crystal; symmetry; case; functional; change in volume [%]
Sc3C2; P-3m1; at p = 10 GPa; r2SCAN; -17.36
BaSr3Ni4Si4; I4mm; at p = 4 GPa; r2SCAN; -17.54
TiPtS2Se2; P-3m1; at 1.5 GPa; r2SCAN+D3(BJ); -3.914
MgGa2SiN4; I-42m; at p = 3 GPa; r2SCAN; -1.489
Sc2S3; R-3; at p = 2 GPa; r2SCAN; -2.811
Mg4ZnO5; R-3m; at 3 GPa; r2SCAN; -1.639
In5NAs3Sb; R3m; at 1 GPa; r2SCAN; -1.647
SnGe2STe2; P3m1; at p = 1 GPa; r2SCAN; -3.153